Simulation summary

Formula, System, Theory, Remark, C_Q (e²qQ/h) of ¹¹⁵In [MHz]
amorphous InGaZnO4, "In atom (bonded to 6 O; 3.62 Å from the defect) at an O vacancy (charge +2; the missing O was bonded to 2 Ga and 1 Zn; nearest metals Ga at 2.3 Å, Zn at 2.4 Å, Ga at 2.4 Å, Ga at 3.1 Å and In at 3.5 Å)", LAK on r2SCAN geometries, "such values missed their lab check, which had only other elements; a learned potential made the glass", 180